Computed values

| formula | symmetry | system | method | remark | surface energy per unit area [J m-2] |
|---|---|---|---|---|---|
| Pd6AgZn2 | Fmmm | (001) surface, 12.0 Å film | SOGGA | - | 1.89 |
| SrRh2As2 | I4/mmm | (101) surface, 15.2 Å film | SevenNet-l3i5 (machine-learned potential) | - | 0.57 |
| orthorhombic Zr2MgN3 | Pnma | (001) facet, 4.8 Å slab | HSEsol | doubtful: it includes the strain energy of another functional's geometry | 3.01 |
| cubic FeMn2Ge | F-43m | (110) facet, 4.0 Å slab | hybrid DFT (HSE06) | doubtful: it includes the strain energy of another functional's geometry | 0.15 |
| V4AuC2S | P-6m2 | (11-20) surface, 4.5 Å film | r2SCAN+D3(BJ)-ATM | - | 2.43 |
| rhombohedral NiCoFe2 | R3m | (11-20) facet, 3.7 Å slab | EAM (force field) | - | 1.94 |
| orthorhombic LaCN2F | Cmcm | (100) facet, 3.8 Å slab | DFT (LDA) | doubtful: it includes the strain energy of another functional's geometry | 0.62 |
| monoclinic AuRbSeS2 | C2/c | (100) facet, 12.1 Å slab | PET-MAD-S 1.6+D3(BJ) (machine-learned potential) | - | 0.32 |